{"compound": "Cs2YbBr3Cl", "space_group": "Immm, No. 71", "method": "DFT-HSE06", "remark": "doubtful", "hole mass (harmonic mean over directions) [m_e]": 2.481}
{"compound": "B5P2AsBi2", "space_group": "P1, No. 1", "method": "DFT-HSE06", "hole mass (harmonic mean over directions) [m_e]": 0.350, "shear modulus (Hill average) [GPa]": 117.7, "Young's modulus (Hill average) [GPa]": 271.1, "Poisson's ratio (Hill average)": 0.151, "longitudinal speed of sound in a polycrystal [km/s]": 6.494, "transverse speed of sound in a polycrystal [km/s]": 4.163}
{"compound": "ordered Sr3Si0.5Ge0.5N3", "space_group": "R3, No. 146", "method": "GLLB-SC", "hole mass (harmonic mean over directions) [m_e]": 0.948}
{"compound": "W2MoS4Te2", "space_group": "Cm, No. 8", "system": "atomically thin sheet, 2 monolayers", "method": "r²SCAN+D3(BJ)", "hole mass (harmonic mean over directions) [m_e]": 1.806}
{"compound": "C3NH5Br", "space_group": "P-1", "method": "DFT (LDA)", "hole mass (harmonic mean over directions) [m_e]": 1.841}
{"compound": "Ba6Mo3WO18", "space_group": "R3", "method": "GAM", "hole mass (harmonic mean over directions) [m_e]": 6.867}
{"compound": "K2SiH6", "space_group": "P-3m1", "method": "r²SCAN+D4", "hole mass (harmonic mean over directions) [m_e]": 1.005}
{"compound": "Ca2V2O7", "space_group": "C2/m", "method": "r²SCAN+D3(BJ)", "remark": "doubtful", "hole mass (harmonic mean over directions) [m_e]": 3.565}
{"compound": "strontium indium phosphide (SrIn2P2)", "space_group": "R-3m, No. 166", "method": "DFT-r2SCAN", "hole mass (harmonic mean over directions) [m_e]": 0.143}
{"compound": "ordered MgS0.2Te0.2Se0.6", "space_group": "Cm, No. 8", "method": "DFT-PBEsol", "hole mass (harmonic mean over directions) [m_e]": 0.547, "energy of mixing from Mg5SSe4 and Mg5STe4 in the Imm2 structure [meV/atom]": 6.476}
{"compound": "BaAg2SiSe2Te2", "space_group": "C2, No. 5", "method": "r²SCAN+rVV10+SOC", "hole mass (harmonic mean over directions) [m_e]": 0.383}
{"compound": "ordered Mg0.4Cd0.4Hg0.2S", "space_group": "Cm, No. 8", "method": "DFT-r2SCAN", "hole mass (harmonic mean over directions) [m_e]": 0.532}
{"compound": "InAl2GaP3As", "space_group": "Pm", "method": "HSE12", "hole mass (harmonic mean over directions) [m_e]": 0.344}
{"compound": "BaSrSO", "space_group": "I-4m2, No. 119", "method": "PBEsol+D3", "hole mass (harmonic mean over directions) [m_e]": 0.617, "highest zone-centre vibration of the computed cell [cm⁻¹]": 384.4}
{"compound": "ordered Mg0.1Zn0.4Cd0.1Hg0.4Se0.4Te0.6", "space_group": "P1, No. 1", "method": "DFT-r2SCAN", "hole mass (harmonic mean over directions) [m_e]": 0.198, "energy of mixing from Zn2CdHg2Se2Te3 and MgZn2Hg2Se2Te3 in the P1 structure [meV/atom]": -2.669}
{"compound": "ordered In0.75Ga0.25Te0.25Se0.5S0.25", "space_group": "Pm, No. 6", "method": "HSE06+D3(BJ)", "hole mass (harmonic mean over directions) [m_e]": 0.290}